Calculated properties

We ran r²SCAN on an O atom (bonded to 2 In, 1 Ga and 1 Zn at 1.86 to 2.24 Å) in a-InGaZnO4 at a low density of 5.53 g/cm³ (quenched structure 5, no defects) (remark: such values missed their lab check; a learned potential made the glass) and found that its ¹⁷O quadrupolar coupling constant C_Q is -3.02 MHz and its electric field gradient asymmetry parameter is 0.08.